DFT results

Q: What does r2SCAN+rVV10 give for 1T-ZrS₂ monolayer, free-standing, with adjacent upper-face and lower-face S vacancies at minimum separation and one Nb atom (where it lands) (remark: this method missed its lab check)?
A: The perpendicular distance from the mid-plane of the sheet is 2.08 Å.

Q: What does transition-state theory on r2SCAN+rVV10 give for the reaction O-H* + Sn(OMe)4 → O-Sn(OMe)3* + MeOH (first ligand exchange) on hydroxylated α-Al₂O₃(0001) surface bearing 15.3 bridging OH per nm² (1.37 nm² cell) (remark: this method missed its lab check on barriers; the products lie above the transition state)?
A: The log10 of the rate constant (s⁻¹) for reaction from the adsorbed state at 100 °C is 10.1, the log10 of the rate constant (s⁻¹) for reaction from the adsorbed state at 200 °C is 10.7, the log10 of the rate constant (s⁻¹) for reaction from the adsorbed state at 300 °C is 11.1 and the log10 of the rate constant (s⁻¹) for reaction from the adsorbed state at 400 °C is 11.3.

Q: What does ωB97M-V/SMD//B3LYP-D4 give for the aqueous cleavage of the Si-Si bond of Si(NH2)3-SiH3 (a cluster model of silicon-rich nitride) by water (3 further explicit waters, in pure water, associative path) (remark: this method missed its lab check)?
A: The electronic energy of the product complex relative to the isolated reactants is -178.1 kJ/mol.

Task: estimate the DD-r2SCAN result for O-site C in B4 ZnO (net spin 1 μB at charge +3 and 0 μB at charge +2, in a metastable form at charge +3) (remark: one charge is never the lowest (negative U); from an extrapolated curve; such barriers missed their lab check, and real ones can be far lower).
Answer: electron capture barrier E_b (classical, CCD, initial charge state q = +3) 0.19 eV

Task: estimate the rev-vdW-DF2 result for the reaction SiH2I2* → SiH2I* + I* on Si-terminated IrSi(011) (axes b < a < c) precovered with 2.5 CH2CHCH2 per nm² (1.57 nm² cell) (remark: this method missed its lab check on clean surfaces' barriers; the saddle is mainly another motion than the bond's breaking).
Answer: reverse reaction barrier with respect to separately adsorbed products 2.84 eV

Task: estimate the r²SCAN result for the recoil ejection of HF from the surface of HF-dosed clean amorphous HfO₂, 10.0 HF/nm² (kick along the outward normal to the group HF as a whole, which has 1 F-Hf bond to the surface and whose F lies 1.84 Å below the highest atom, 1.19 nm² cell at 0 K) (remark: not checked against measurements; a learned potential made the glass).
Answer: neutral HF removal energy at frozen geometry 1.66 eV

Task: estimate the r2SCAN+rVV10 result for ZrO₂ (polar orthorhombic, Pca2_1) co-doped with La on 6.25% and Sc on 6.25% of cation sites, with charge-compensating vacancies on 3.12% of the O sublattice (stress-free, one quasi-random Zr28La2Sc2O62 cell, single domain, axis 1 the long one and 3 along the polarization as counted from fluorite) (remark: a more distorted form of the stress-free polar phase is lower).
Answer: clamped-ion piezoelectric constant e33 0.55 C/m2, internal-strain part of the piezoelectric stress constant e33 -2.00 C/m2 and elastic stiffness coefficient C33, clamped-ion contribution 406 GPa

Task: estimate the r2SCAN+rVV10 result for a wurtzite-phase Al₀.₆₇Sc₀.₃₃N(0001) layer between two molybdenum (110) contacts held at the same potential (8 cation planes thick, ordered alloy with zigzag chains of the rarer cation, bcc Mo strained to fit the film, abrupt single-domain model, with 1/3 H added for each outermost cation at its top interface, polarized away from the top interface, planes counted from the interface that the polarization points away from) (remark: not checked against measurements).
Answer: g(E_F) for cation layer 1 0.029 per eV per cation, g(E_F) for cation layer 2 0.0032 per eV per cation, g(E_F) for cation layer 3 0.00037 per eV per cation, g(E_F) for cation layer 4 8.1e-05 per eV per cation, g(E_F) for cation layer 5 0.00025 per eV per cation and g(E_F) for cation layer 6 0.0012 per eV per cation

Q: What does DD-RSH-CAM + a hydrogenic model with r2SCAN's band mass give for Al-site Si in ordered AlSb₀.₇₅As₀.₂₅ (P4̄3m) (an ordered alloy) (remark: spin-orbit coupling matters here, and is left out; this method missed its lab check)?
A: The donor level (+1/0) above E_v is 1.45 eV and the donor level (+1/0) below E_c is 0.02 eV.

Task: estimate the PBEsol on HSE06 geometries result for vanadium (V, which isn't a vacancy) on Zr's site in monoclinic ZrO2 (P21/c) (charge 0, spin 1/2, about C1 symmetry, nucleus: O with 3 Zr at 2.07 to 2.17 Å, 2.69 Å from the atom with the most spin).
Answer: a_iso(¹⁷O) -5.49 MHz, A_dip(¹⁷O) (A∥ = A_iso + 2A_dip) -1.22 MHz, oxygen-17 quadrupole coupling constant (QCC) 1.41 MHz and atomic spin population (Voronoi partitioning) 0.007 electrons

Q: What does PBEsol at r2SCAN's lattice give for Zn-site Li adjacent to a Zn-site vacancy in cubic ZnSe (charge -1, Cs symmetry, local vibrational mode: the 2nd highest of 2)?
A: The vibrational wavenumber in the harmonic approximation using a cell with 64 sites and a single k point is 351 1/cm.

Task: estimate the PBEsol on r2SCAN geometries result for vacancy-assisted Sc migration in NiAl (Pm3̄m) (on Al's site, paired with a vacancy of Al, rich limits set by the pure elements or spontaneous vacancies, ignoring other compounds) (remark: the same calculation in r2SCAN missed its lab check; an upper bound; diffusion in real samples may be far faster).
Answer: activation energy for diffusion including vacancy formation in the nickel-rich limit 2.69 eV and activation energy for diffusion including vacancy formation in the aluminum-rich limit 3.81 eV